| Compound | Space group | Case | measured | Method | Computed E<sub>g</sub> [eV] |
|---|---|---|---|---|---|
| β-antimony dioxide | #15 | - | SbO2 (phase not stated): optical gap 2.95 eV (UV spectroscopy) | DFT (r2SCAN) | 2.82 |
| Al<sub>4</sub>Se<sub>3</sub>SCl<sub>4</sub> | #156 | - | - | rSCAN | 4.15 |
| BiY<sub>2</sub>SbS<sub>6</sub> | #6 | - | - | hybrid DFT (HSE06) | 1.42 |
| CaI2 | R-3m | - | CaI2 (P-3m1): band gap 6.0 eV | r²SCAN+D4 | 3.96 |
| 8H-SiC | P63mc | +3% uniaxial strain along [0001] | unstrained SiC (8H, P63mc): band gap 2.86 eV (indirect, exciton gap) | DD-r²SCANH | 2.85 |
| GaCu<sub>3</sub>Hf<sub>2</sub> | #166 | - | - | hybrid DFT (HSE06) | 0.00 |
| Be<sub>2</sub>CaP<sub>2</sub> | #164 | at the lattice parameters of SrBe<sub>2</sub>P<sub>2</sub> | - | HSEsol | 1.44 |
| Mn<sub>6</sub>V<sub>3</sub>NbTa<sub>2</sub> | #65 | (010) plane strained biaxially by +3%, remaining dimensions unchanged | - | hybrid DFT (HSE06) | 0.00 |